Computed values

Q: What does GGA-PBEsol give for a v_Zn× center (4-fold site) in Ca-Pt-Zn-Ga compound Ca2Pt4Zn3Ga (space group P-4m2, no. 115) (vs. pure elements, 30 atoms/cell)?
A: The defect formation energy is 1.37 eV.